Calculated properties

| Formula | Space group | Case | Method | Remark | Critical engineering shear strain at the stress peak [%] |
|---|---|---|---|---|---|
| Pd2Al3 | P-3m1, #164 | D5₁₃, shear plane (0001), shear direction [-12-10], other five stress components held at zero | RPBE | not checked against measurements; the indices depend on the axes' setting, which may be turned 180° about c from the usual one | 16.9 |